Computed values

Nb2MoRu4Ag [P4/mmm], biaxial ε_∥ = -3%, (001) plane by optB88-vdW -> density of states within about 0.2 eV of the Fermi level 0.846 states/eV per atom